Compound  Space group  Case  Method  Remark  Result
Ag₃Al (100)  #12  4.0 Å film  DFT (PBEsol)  doubtful  electron work function 4.36 eV
TaNiP  #62  -  PBEsol+DMFT  -  highest long-lived on-site d-electron moment in the paramagnetic (PM) phase 0.025 μB; max. d-shell μ_inst 0.982 μB; effective mass enhancement 1.075